Crystal & Case & Theory & Remark & Reaction energy of ligand uptake [eV] \\
\hline
F-terminated α-Al$_{2}$O$_{3}$(0001) (10.2 F/nm²) & reaction Al* + F* + Al(CH3)3(g) → Al(CH3)* + AlF(CH3)2(g) at a top Al atom (originally bonded to 3 F and 3 O), with surface reconstruction, 1.37 nm² surface cell & ωB97M-V//r2SCAN+rVV10 & not checked against measurements; a state may be metastable; the surface has many rebuilt forms, and lower ones may exist & -0.17 \\
amorphous ZrF$_{4}$ & reaction Zr* + F* + SiH4(g) → ZrH* + SiH3F(g) at a top Zr atom (originally bonded to 6 F), surface unit cell of 1.39 nm² & r2SCAN+rVV10 & not checked against measurements; one site of one small amorphous model & 0.92 \\
GaF$_{3}$(01$\bar{1}$2) with a single extra GaF$_{3}$ formula unit & reaction Ga(OCH3)2* + F* + CH3OH(g) → Ga(OCH3)3* + HF(g) at the added Ga atom (originally bonded to 6 F), surface unit cell of 2.01 nm² & RPBE//r2SCAN+rVV10 & not checked against measurements & 0.21 \\
unmodified ($\bar{1}$11) face of monoclinic-phase ZrO$_{2}$ & reaction Zr(tfac)3* + Htfac(g) → Zr(tfac)4* + H* (on O) (tfac = trifluoroacetylacetonate) at a top Zr atom (originally bonded to 6 O), surface unit cell of 1.33 nm² & RPBE//r2SCAN+rVV10 & not checked against measurements; a state may be metastable; crowded by its periodic images & -0.07 \\